Calculated properties

Crystal & System & Theory & Remark & Scandium-45 isotropic hyperfine constant [MHz] & Anisotropic hyperfine constant b of ⁴⁵Sc (A∥ = a + 2b) [MHz] \\
\hline
monoclinic HfO₂ & complex of a Sc-for-Hf substitution and a N-for-O substitution, charge -1, spin 1/2, on the O site with 4 Hf at a mean 2.20 Å, about C1 symmetry, nucleus: Sc with 6 O at 2.02 to 2.24 Å and 1 N at 2.53 Å, part of the defect, 2.53 Å from the atom with the most spin & DD-PBE0 on HSE06 geometries & transition-metal guests' couplings missed their lab check; this charge is never the stable one & 1.77 & 6.39 \\